We ran r²SCAN on an O atom (of a hydroxyl; neighbours Zn at 2.07 Å (which has 4 O), In at 2.27 Å (6 O), In at 2.37 Å (6 O); H at 0.970 Å; 0.97 Å from the defect) at interstitial H (charge +1; as a hydroxyl; nearest metals Zn at 2.4 Å, In at 2.7 Å, In at 2.7 Å, In at 2.8 Å and Zn at 2.9 Å) in amorphous In-Ga-Zn-O (In:Ga:Zn = 2:1:2) (remark: not checked against measurements; a learned potential made the glass; without the cell's charged background, about 0.2 eV higher per unit of positive charge; with the core hole its sign may differ) and found that its O 1s binding energy shift without final-state effects, relative to the O average in the defect-free film is 0.96 eV and its O 1s binding energy shift in the initial-state approximation, relative to the same atom without the defect is 0.82 eV. We ran r²SCAN with half a core hole on an O atom (neighbours Ga at 2.00 Å (which has 5 O), In at 2.08 Å (6 O), Ga at 2.14 Å (6 O), In at 2.19 Å (6 O)) in amorphous oxide of In and Ga in the atomic ratio 2:1 (defect-free, quenched sample 2, 1 eV broadening, energy scale calibrated to ZnO's measured peak) (remark: such values missed their lab check; a learned potential made the glass) and found that its X-ray absorption onset E_onset at the O K edge (0.25 Mb criterion) is 532.03 eV, its centroid energy of the O K-edge absorption spectrum between 528 and 548 eV is 538.51 eV, its O K-edge XAS peak position (1st of 2 peaks) is 535.0 eV and its O K-edge photoabsorption peak location (no. 2 of 2) is 540.1 eV. We ran PBEsol on r²SCAN geometries on vacancy-mediated migration of Sb in hexagonal NbN (No. 187) (on N's site, paired with a vacancy of N) (remark: not checked against measurements; a structure wasn't relaxed in its final electronic state; activation energies built on it missed their lab check) and found that its in-plane migration barrier, (001) plane is 3.97 eV, its Em (3D), upper bound is 5.07 eV and its energy of the highest solute–vacancy exchange transition state above the lowest-energy solute–vacancy pair is 3.97 eV. We ran HSE06 on Se incorporated on the O sublattice in bixbyite In2O3 (charge +1, spin 1/2, about C1 symmetry, nucleus: In with 6 O at 2.11 to 2.27 Å, 4.48 Å from the atom with the most spin) (remark: this charge is never the stable one; rough, as it's sensitive to the k-mesh; the isotropic part lacks core polarization) and found that its principal ¹¹⁵In hyperfine coupling constant of smallest magnitude is -35.5 MHz, its intermediate-magnitude principal value of the ¹¹⁵In hyperfine tensor is -56.1 MHz and its ¹¹⁵In HFC tensor principal value of greatest magnitude is -56.5 MHz. When an O vacancy with 2 N in place of 2 O beside it near the interface of amorphous La2O3 on amorphous SiO2 (0.5 Å into the amorphous La2O3 from interface 1) is calculated with HISS (remark: one site in one model; a metastable level in HSE06; involves a charge at which the stack's own anions bond to each other; the same calculation in HSE06 missed its lab check), the (+2/+1) charge transition level above the a-La2O3 VBM is 2.27 eV. When WF6(ads) on Si-terminated t-WSi2(112) with preadsorbed Si (14.5 nm⁻²) (1.24 nm² cell) is calculated with RPBE//rev-vdW-DF2 (remark: the same calculation in rev-vdW-DF2 missed its lab check on clean surfaces; an adsorbed state may be short-lived; the search may have missed a lower arrangement of the layer; it binds differently on the clean surface), the ΔE_ads relative to the clean surface (positive = weaker adsorption) is 0.33 eV. When Hf(NH3)Cl3* → Hf(NH2)Cl3* + H* on Hf/N-terminated HfN(100) is calculated with harmonic transition-state theory on rev-vdW-DF2 (remark: this method missed its lab check on barriers; the barrier may be too low, as DFT didn't follow the whole path), the log10 of the forward rate constant in s⁻¹ at 200 °C is 10.8, the log10 of the forward rate constant in s⁻¹ at 300 °C is 11.0, the log10 of the forward rate constant in s⁻¹ at 400 °C is 11.2 and the log10(k_rev/s⁻¹) at 300 °C, per site at unit coverages is -3.7. When an O atom (bonded to 1 In and 2 Ga; 2.72 Å from the defect) at an O vacancy holding one H (charge -1; as H on metal; the missing O was bonded to 1 In and 2 Ga; nearest metals Ga at 1.8 Å, Ga at 2.0 Å, In at 2.5 Å, Zn at 3.3 Å and Ga at 3.4 Å) in amorphous In-Ga-Zn-O (In:Ga:Zn = 1:4:1) is calculated with LAK on r²SCAN geometries (remark: such values missed their lab check; a learned potential made the glass; it may ionize in a larger cell; metals trap two of the electrons, and in HSE06 such forms are almost never as stable as charge +1), the ¹⁷O quadrupole coupling constant (C_Q) is 4.76 MHz. When Ga incorporated on the Si sublattice paired with Cl incorporated on the C sublattice in 4H-SiC (No. 186) (4H polytype, charge -2, on the C site with 4 Si at 1.88 to 1.90 Å and the Si site with 4 C at 1.88 to 1.89 Å) is calculated with r²SCAN (remark: such values missed their lab check; the frozen core may make Si's shifts 10 to 20% too large), the initial-state Si 2p core-level shift ΔEB with respect to the perfect crystal for the atom at 2.7 Å from the defect centre is 0.31 eV, the initial-state ΔEB(Si 2p), defective minus perfect crystal, for a single atom 3.1 Å from the defect centre (lower signed value of 2 site types there) is -1.29 eV, the initial-state Si 2p core-level binding energy shift relative to the pristine crystal for an atom 3.1 Å from the defect center (higher value of 2 inequivalent site types at that distance) is -1.16 eV, the initial-state Si 2p core-level shift ΔEB with respect to the perfect crystal for the atom at 3.2 Å from the defect centre is -0.71 eV and the mean initial-state Si 2p binding energy shift of 3 atoms at 3.8 Å from the defect centre, relative to the pristine crystal is -0.52 eV. We ran r²SCAN on the 12 O atoms (those within 4 Å of the defect) at an O vacancy (charge +2; the missing O was bonded to 1 In and 2 Ga; nearest metals In at 2.3 Å, Ga at 2.3 Å, Ga at 2.4 Å, In at 2.9 Å and In at 3.4 Å) in amorphous In-Ga-Zn-O (In:Ga:Zn = 3:2:1) (remark: not checked against measurements; a learned potential made the glass; includes a lasting rearrangement of the glass; without the cell's charged background, about 0.2 eV higher per unit of positive charge) and found that its average defect-induced change in the initial-state O 1s binding energy of the same atoms is 0.27 eV. When Si-H bond cleavage in SiH(CH3)2-H, a cluster model of H-rich SiC or SiCO, by aqueous HF2⁻ (3 further explicit waters, etchant at 1 mol/L, direct path with no adduct) is calculated with DLPNO-CCSD(T)/CBS//B3LYP-D4 plus ωB97M-V/SMD solvation (remark: this method missed its lab check; the change with temperature is unreliable), the decadic logarithm of the Eyring–Polanyi rate per bond in s⁻¹ at 80 °C with etchant at 1 mol dm⁻³ is -1.5. When SiH2Cl2* → SiH2Cl* + Cl* on a NiSi(111) slab (Ni/Si-terminated) with a preadsorbed Cp coverage of 1.9 nm⁻² (1.54 nm² cell) is calculated with harmonic transition-state theory on rev-vdW-DF2 (remark: this method missed its lab check on clean surfaces' barriers; getting through the layer probably has a higher barrier; only an estimate, as no saddle converged), the log10(k_rev/s⁻¹) at 300 °C, per site at unit coverages is -1.1 and the log10 of the unblocked reaction probability per gas-surface encounter at 300 °C (no blocking by the layer) is -0.7. When gaseous Ir(SiCl3)(cod) (cod: 1,5-cyclooctadiene) is calculated with ωB97X-D3(BJ), the total dipole moment is 4.26 D. When the wet-etch step in which HCl in water breaks the Ge-O bond of Ge(OH)F2-OSiH3 (cluster model of the oxide formed on SiGe) (3 further explicit waters, etchant at 1 mol/L, its parts already together, associative path) is calculated with ωB97M-V/SMD//B3LYP-D4 (remark: this method missed its lab check; another path, with a much lower barrier, may be taken instead), the free energy of activation ΔG_act (25 °C, max. rise from reactants or any prior minimum) is 33.3 kJ mol⁻¹ and the base-10 logarithm of the per-bond Eyring rate in s⁻¹ at 25 °C and a pre-associated etchant concentration of 1 mol L⁻¹ is 7.0. We ran binary-encounter-Bethe (BEB) theory on G0W0 levels//ωB97X-D3(BJ) on gaseous Al(NMe2)3 (name: tris(dimethylamido)aluminium) (remark: not checked against measurements) and found that its electron energy at the ionization cross section maximum is 72 eV. We ran r²SCAN+rVV10 on one gold atom on an unsupported 1H-MoSe2 monolayer with two neighbouring columns of selenium removed (at the transition state for passing through) and found that its distance of the atom from the monolayer mid-plane is 0.00 angstrom, its net Bader charge of Au is -0.74 e, its Hirshfeld atomic spin moment, Au is 0.09 μ_B, its r_min(Au–Mo) is 2.45 angstrom and its energy cost of deforming the sheet is 2.70 eV. We ran rev-vdW-DF2 on TaCp(NH) adsorbed on N-terminated ε-TaN(10-11) and found that its shortest interfacial Ta–N bond, adsorbate Ta to surface N is 2.06 angstrom, its shortest Ta-Ta bond length at the adsorbate/surface interface is 2.82 angstrom, its shortest interfacial C–Ta bond, adsorbate C to surface Ta is 2.68 angstrom, its shortest interfacial N–Ta bond, adsorbate N to surface Ta is 2.15 angstrom, its longest tantalum-carbon bond length in the adsorbate is 2.43 angstrom and its longest C-C bond length in the adsorbate is 1.46 angstrom. We ran r²SCAN+rVV10 on free-standing wz-AlN(0001) (bulk space group P6_3mc, thickness of 7 cation layers) (2×2 cell, with 3 × (OH⁻ added on the positive face and H⁺ added on the negative face), doped with 1 Lu for Al per 33 Å² cell, dopants in the middle layers) (remark: not checked against measurements; sensitive to the arrangement of H; its sign can depend on which middle layer the dopants took) and found that its change in the vacuum level difference across the slab relative to the undoped slab (positively polarised face minus negatively polarised face) is -0.15 eV. When interstitial Li paired with a Sn substitutional in Ge-I (at the measured lattice, charge +1, atom: Ge with 3 Ge at 2.43 to 2.47 Å, 1 Li at 2.56 Å and 1 Sn at 2.63 Å, 2.6 Å from the defect) is calculated with r²SCAN ΔSCF (remark: such values missed their lab check; one k-point can split like atoms by about 0.3 eV), the Ge 2p binding energy shift with respect to the pristine bulk is 0.24 eV, the initial-state contribution to the Ge 2p core-level shift relative to the perfect crystal is 0.29 eV and the final-state contribution to the Ge 2p core-level shift relative to the perfect crystal is -0.05 eV. When Mo_i in amorphous Y2O3 (Fermi level at mid-gap) is calculated with HSE06 on r²SCAN geometries (remark: not checked against measurements; a learned potential made the glass), the thermodynamically stable charge state is 4 e. We ran detailed balance with unit sticking on optB88-vdW//rev-vdW-DF2 on Al(CH3)Cl2 on Al/Cu-terminated η2-CuAl(001) (axis setting b < c < a) (remark: the same calculation in rev-vdW-DF2 missed its lab check on binding energies) and found that its log10 of the desorption rate constant in s⁻¹ at 200 °C is -4.5, its log10 of the desorption rate constant in s⁻¹ at 300 °C is -0.8 and its log10 of the desorption rate constant in s⁻¹ at 400 °C is 1.8. When an ordered monolayer of the carboxylic acid C12H22O2 (R-COOH → RCOO* + ½ H2, R = undec-10-enyl) on bare (110)-oriented NiAl surface (4.33 molecules per nm², 1 per cell) is calculated with BEEF-vdW on rev-vdW-DF2 geometries (remark: this kind of calculation missed its lab check; such changes were mostly too negative), the work function shift relative to the uncoated surface is -1.40 eV. When interstitial Fe in In4AsP3 (P-43m) (an ordered alloy) is calculated with DD-RSH-CAM (remark: this charge state isn't settled), the nearest-neighbour Fe–P distance, charge state +2 is 2.47 angstrom. We ran rev-vdW-DF2 on NH2NH adsorbed on Ir(111) with a precoverage of 7.8 CO nm⁻² (1.03 nm² cell) (remark: this method missed its lab check on clean surfaces; the layer rearranges into a higher form than its reference, and a lower one may exist) and found that its energy of formation from NH3(g) and H2(g) is 0.76 eV and its ΔE_ads relative to the clean surface (positive = weaker adsorption) is 0.42 eV.